crystal & space group & method & result \\
\hline
orthorhombic BiAuO₃ & Cmcm & r2SCAN shifted to the HSE06 gap & refractive index at 589 nm (along a) 4.15; refractive index at 589 nm (along b) 2.47; refractive index at 589 nm (along c) 2.72 \\
Ni2IrPt & R-3m & DFT (r2SCAN) & permittivity at 633 nm (ε1) -20; permittivity at 633 nm (ε2) 24 \\